monoclinic NbSnPt2S8 (niobium tin platinum sulfide) [No. 12]
functional: r²SCAN+rVV10
length of lattice vector a: 22.82 Å
lattice constant b: 3.535 Å
cell length c: 6.279 Å
volumetric mass density: 5.841 g cm⁻³
mean distance to the closest neighbouring atom: 2.440 Å
conventional-cell β: 105.5 deg

tetragonal Zn3FeS4 (zinc iron sulfide) [No. 121]
functional: BLYP
electronic density of states near the Fermi level (within about 0.2 eV): 0.527 states/eV per atom
spin polarization near E_F: -99.92 %
maximum local spin moment: 3.188 Bohr magnetons

cubic Zr4Fe7Ge6 (zirconium iron germanide) [No. 229]
functional: DFT (r2SCAN)
remark: doubtful: it includes the strain energy of another functional's geometry
ΔH_f: -0.30 eV/atom

orthorhombic SiS [No. 74]
functional: DFT (LDA)
volume per atom: 22.8 Å3/atom

Fe5Pt4Ni [Pmmm]
functional: EAM (force field)
remark: without LO-TO splitting
ω_max(Γ): 258 cm^-1

tetragonal Au-Cu compound AuCu4 [No. 139]
functional: DFT-PBEsol
ΔH_f: 0.01 eV/atom

hexagonal Sn3ZnN2 (tin zinc nitride) [No. 194]
functional: PET-MAD-S 1.6 (machine-learned potential)
wavenumber of the lowest-lying optical phonon at the Brillouin zone centre (negative if imaginary): -167.1 cm^-1

trigonal ScGaAl2O6 (scandium gallium aluminum oxide) [No. 164], +1.5% uniaxial strain along [0001]
functional: DFT-PBEsol
volume per atom: 10.1 Å3/atom